Simulation summary

With GFN1-xTB (tight binding), we obtain for TiMoSe4 in P-6m2 (+1.5% uniaxial deformation along [0001]) (remark: doubtful: it relaxed to a cell whose proportions differ from the given one's by over 8%) a volume of 20.1 Å³/atom.